At the PBE0-D3(BJ) on r²SCAN+rVV10 geometries level, the reaction Si-C + HF → Si-F + H-C of one molecule with one Si-C bond in a-SiOCN containing 11 at.% H (Si40O40N18C10H14 cell) (at one 1.98 Å bond picked for a low transition state, with the attacked Si bonded to 2 O, 1 N and 1 C, and the leaving C to 2 H and 2 Si at angles of 97°, 109° and 140° to the bond) (remark: the same calculation in r2SCAN+rVV10 missed its lab check on reaction energies; the glass is a bond-switching model) shows a product-state energy with the free molecule plus empty glass as the zero of energy (negative = more stable) of -3.49 eV.
According to a mean-field microkinetic model on rev-vdW-DF2 (worse than guessing on published processes), the WSi2 film grown by thermal ALD from sequential W(CH3)6 and SiH2I2 exposures, in that order, on Si-terminated tetragonal-phase WSi2(112) (doses: 10 Pa for 2 s then 100 Pa for 10 s, with 5 s purges) (remark: this model missed its lab check; growth from the precursor alone may be false; the model has no sink for the precursor's carbon, so any that stays limits growth; some by-products' volatility is assumed; saturation is unsure, as dense layers rebuild the surface; self-limited growth, with solid C favoured) has a net growth per cycle (GPC) of Si at 400 °C of 2.2 atoms/nm² and a net growth per cycle (GPC) of W at 400 °C of 1.1 atoms/nm².
According to DD-PBE0, interstitial H in a-InGaZnO4 at a reduced density of 4.75 g/cm³ (sample-averaged) (remark: a learned potential made the glass; the activation energy is too high, to judge by measurements) has an activation energy for long-range migration out of the deepest trap site, charge +1 of 1.65 eV.
At the transition-state theory on HSE06-D3(BJ)//r²SCAN+rVV10 level, the reaction N-H* + HfCp2Cl2 → N-Hf(C5H5)2Cl* + HCl (HfCp2Cl2 = dichlorobis(cyclopentadienyl)hafnium) at a full inhibitor layer of acetic acid (bound by AcOH + NH2* → C2H3O2* + NH3; 4.3 per nm²) on a-Si3N4 with 4.3 NH2/nm² and 4.3 NH/nm² (1.16 nm² periodic slab, gas held at 10 Pa) (remark: not checked against measurements; a higher saddle may lie on the way; a spectator ligand has slipped on or left its metal; its edge-sharing tetrahedra may be unusually reactive; one patch of a glass that a learned potential made; the slab has a lower form; with estimated vibrations) shows a log10 of the net turnover frequency in s⁻¹ at 150 °C, neglecting competing reactions of -36.5, a log10 of the net turnover frequency in s⁻¹ at 250 °C, neglecting competing reactions of -30.0 and a log10 of the net turnover frequency in s⁻¹ at 350 °C, neglecting competing reactions of -25.6.
According to HSE06+rVV10 on r²SCAN+rVV10 geometries, an isolated Cd atom on suspended single-layer h-BN containing a hexavacancy (one hexagonal ring removed) (adsorbed state, 66-atom supercell of the sheet) has a highest occupied level relative to vacuum on the atom side of -5.69 eV and a LUMO level, with the atom-side vacuum level as zero of -3.73 eV.
At the r2SCAN level, W (tungsten) (Im-3m, #229) (uniaxial tension along [111] superimposed on a constant hydrostatic tensile stress of 2 GPa, other stress components relaxed, stress and strain relative to the hydrostatic state) shows an ε_trans (⊥ load, ⊥ [1-10]) at ε_axial = +15% of -3.9 %, an ε_trans (⊥ load, ⊥ [1-10]) at ε_axial = +17.5% of -4.4 %, an ε_trans (⊥ load, ⊥ [1-10]) at ε_axial = +20% of -4.8 %, an ε_trans (⊥ load, ⊥ [1-10]) at ε_axial = +22.5% of -5.3 %, an ε_trans (⊥ load, ⊥ [1-10]) at ε_axial = +25% of -5.8 % and an ε_trans (⊥ load, ⊥ [1-10]) at ε_axial = +27.5% of -6.4 %.
At the transition-state theory with Eckart tunneling on PW6B95-D3(BJ)//ωB97X-D3(BJ) level, the gas-phase ligand exchange ScCp3 + Al(CH3)3 → Sc(CH3)Cp2 + Al(CH3)2Cp (remark: not checked against measurements; overstated, as the saddle lies below the reactants) shows a log10 of the high-pressure-limit rate constant (cm³ molecule⁻¹ s⁻¹) at 100 °C of -15.5, a log10 of the high-pressure-limit rate constant (cm³ molecule⁻¹ s⁻¹) at 200 °C of -14.1, a log10 of the high-pressure-limit rate constant (cm³ molecule⁻¹ s⁻¹) at 300 °C of -13.9 and a log10 of the high-pressure-limit rate constant (cm³ molecule⁻¹ s⁻¹) at 400 °C of -13.9.
At the r²SCAN+rVV10 level, an isolated slab with 6 metal-atom layers built from bulk P21/c HfO2 in the (100) orientation (clean surface, 2×1 supercell) (remark: not checked against measurements) shows an average Bader charge per cation in cation layer 1 from each surface, both sides averaged of 2.57 e, an average Bader charge per cation in cation layer 2 from each surface, both sides averaged of 2.64 e and an average Bader charge per cation in cation layer 3 from each surface, both sides averaged of 2.65 e.
At the one-shot HSE06 on r²SCAN+rVV10 orbitals and geometries level, a free-standing (100) film of 8 cation layers cut from brookite (Pbca) TiO2 (indexed on a 9.2 × 5.4 × 5.1 Å cell, bare) (remark: not checked against measurements) shows a surface energy (mean of both faces) of 0.97 J m⁻².
At the LAK on r²SCAN geometries level, a Ga atom (bonded to 4 O at 1.84 to 1.90 Å) (the higher in coupling of 2 such) in amorphous mixed oxide of indium, gallium and zinc in the atomic proportions 4:2:3 (defect-free, melt-quenched sample 1) (remark: such values missed their lab check; a learned potential made the glass) shows a ⁷¹Ga quadrupolar coupling constant C_Q of -13.0 MHz.
At the r2SCAN level, an O–vacancy defect pair (O_i–v_Si) in diamond cubic silicon (Fd-3m, #227) (N↑ − N↓ equivalent to 1 μB at q = +1 and 0 μB at q = 0) (remark: one charge would lose its carrier to a band; this method missed its lab check) shows a (+/0) charge transition level above the VBM of -0.10 eV and a (+/0) charge transition level below the CBM of 0.87 eV.
At the ωB97X-V level, the product-side complex on the gas-phase ligand-exchange pathway from Co(CH2CHCH2)(CO)3 + Zn(C2H5)2 to Co(C2H5)(CO)3 + Zn(CH2CHCH2)(C2H5) (2S+1 = 1) shows a Co–C separation for the bond that undergoes scission in the reaction of 2.12 angstrom, a cobalt-carbon bond order from Mayer analysis for the bond that the reaction breaks of 1.02, a Zn–C separation for the bond that undergoes scission in the reaction of 4.93 angstrom, a zinc-carbon bond order from Mayer analysis for the bond that the reaction breaks of 0.00, a Co–C separation for the bond created by the reaction of 2.05 angstrom and a Mayer bond order for the cobalt–carbon bond established in the course of the reaction of 0.88.
At the optB88-vdW//rev-vdW-DF2 level, the loss of one H atom from adsorbed C2H6 to the Ir(211) surface, leaving C2H5* and H* (remark: not checked against measurements) shows a reaction energy for separately adsorbed reactants and products of -0.70 eV.
According to PBEsol, cubic rocksalt (B1) AlN with 25% chromium substitution on the cation sublattice (fully relaxed Al36Cr12N48 supercell, one special quasi-random structure) (remark: the same calculation in r2SCAN+rVV10 missed its lab check; a structure has almost no gap, so the k-mesh may be too coarse; an electronic state is unsure) has a relative energy with respect to the wurtzite phase of -62.6 meV per formula unit.
At the PW6B95-D3(BJ)//ωB97X-D3(BJ) level, the gas-phase reaction between Si2H6 and SiH2 yielding the insertion product Si3H8 shows an enthalpy of reaction at 298 K of -238.3 kJ/mol.
At the r²SCAN-D4/SMD//B3LYP-D4 level, the aqueous cleavage of the Si-O bond of Si(OH)3-OAs(OH)2 (a cluster model of arsenic-doped oxide) by water (model with 3 extra explicit waters, reacting associatively in pure water) (remark: this method missed its lab check; in ωB97M-V/SMD it lies below a neighboring minimum, so is no barrier from that side) shows a free energy of the hydrogen-transfer transition state TS2 with respect to the isolated reactants at 25 °C of 60.0 kJ/mol.
According to harmonic transition-state theory on optB88-vdW//rev-vdW-DF2, the reaction Al(CH3)ClI* → Al(CH3)I* + Cl* on Al-terminated γ-TiAl(110) (remark: the same calculation in rev-vdW-DF2 missed its lab check on barriers) has a base-10 logarithm of the forward reaction rate constant in s⁻¹ at 200 °C of 10.6, a base-10 logarithm of the forward reaction rate constant in s⁻¹ at 300 °C of 11.0, a base-10 logarithm of the forward reaction rate constant in s⁻¹ at 400 °C of 11.3, a log10 of the reverse rate coefficient in s⁻¹ per surface site at 300 °C, for unit coverages of the reacting species of 12.2 and a log10 of the fraction of gas-phase collisions with the surface that lead to reaction at 300 °C of 0.0.
According to PBEsol, the surface step with line direction [011] on the (100) plane of Cu (copper) (Fm-3m, #225) (unreconstructed monolayer-high step modeled by a (5 -1 1) vicinal slab with 6.3 Å terraces, at the Cu site having 7 neighbors within a radius of 3.03 Å) has an atomic shift from the bulk-truncated position perpendicular to the vicinal plane (positive toward the vacuum) of -0.12 angstrom, an average change from bulk in the lengths of bonds to neighboring atoms of -1.8 % and a centre of the occupied d band (εd − EF) of -2.40 eV.
At the HSE06 level, (Mn_MoV_Te) pair in suspended monolayer 2H-MoTe2 (remark: such sites, shapes and spins missed their lab check) shows a nearest-neighbor Mn–Te distance in charge state -2 of 2.60 angstrom and a Bader charge of the Mn atom in charge state -2 of 0.81 e.
According to r²SCAN+rVV10, one H2O molecule in amorphous Ga2O3 (at one cell's lowest site, centred 2.3 Å from the nearest atom of the undisturbed glass, closest contact H to O 1.68 Å, at rest) (remark: a learned potential made the glass; for the intact gas, which may also react with the glass) has a highest harmonic frequency from the guest-only partial Hessian of 3400 1/cm, a 2nd highest harmonic frequency of the guest (host atoms fixed) of 3180 1/cm, an ω_harm of the guest (3rd highest mode, fixed host) of 1660 1/cm, a harmonic vibrational frequency of the guest's 4th highest mode with the glass atoms frozen of 880 1/cm, a harmonic vibrational frequency of the guest's 5th highest mode with the glass atoms frozen of 720 1/cm and a harmonic vibrational frequency of the guest's 6th highest mode with the glass atoms frozen of 620 1/cm.
According to r²SCAN ΔSCF on r²SCAN+rVV10 geometries, a surface O atom (bonded to H, and to F of the adsorbate; donating an H bond to O; 1.6 Å above the adsorbate-free surface's top heavy atom) beside reacted F2 (split into FHO (with OH from the slab, with no bond to the surface) and F (on Si)) on (0001) face of low quartz (α-SiO2), terminated by geminal silanols at 9.7 per nm² (adsorption density 0.70 nm⁻²) (remark: its lab check passed, but had no case like this; other products may be lower) has an O 1s XPS shift due to initial-state effects, measured from the substrate's own peak of 2.19 eV.
According to HSE06 ΔSCF on r²SCAN geometries, a Zn atom (with a share of the trapped electrons; neighbours O at 2.01, 2.15 and 2.22 Å; nearest metal Ga at 2.45 Å; 1.81 Å from the defect) at an O vacancy (charge 0; the missing O was bonded to 1 In, 1 Ga and 2 Zn; nearest metals Zn at 1.8 Å, Ga at 2.1 Å, In at 2.5 Å, Zn at 2.6 Å and Zn at 2.9 Å) in amorphous mixed oxide of indium, gallium and zinc in the atomic proportions 1:1:2 (remark: not checked against measurements; a learned potential made the glass) has a Zn 2p XPS binding energy shift vs. the mean over Zn atoms in the defect-free film of 0.23 eV.
At the r2SCAN level, an O atom (bonded to 2 In and 2 Ga; 3.24 Å from the defect) at an O vacancy (charge +2; the missing O was bonded to 2 In, 1 Ga and 1 Zn; nearest metals Zn at 1.9 Å, Ga at 2.0 Å, In at 2.4 Å, In at 2.6 Å and Ga at 3.3 Å) in amorphous mixed oxide of indium, gallium and zinc in the atomic proportions 2:1:2 (remark: such values missed their lab check; a learned potential made the glass) shows a ¹⁷O QCC (C_Q) of 2.05 MHz and an EFG tensor asymmetry of 0.81.
At the harmonic transition-state theory on rev-vdW-DF2 level, the reaction AlH2* → AlH* + H* on Al/Rh-terminated RhAl(110) (remark: this method missed its lab check on barriers) shows a base-10 logarithm of the forward reaction rate constant in s⁻¹ at 200 °C of 13.0, a base-10 logarithm of the forward reaction rate constant in s⁻¹ at 300 °C of 13.1, a base-10 logarithm of the forward reaction rate constant in s⁻¹ at 400 °C of 13.1 and a log10 of the reverse rate coefficient in s⁻¹ per surface site at 300 °C, for unit coverages of the reacting species of 12.5.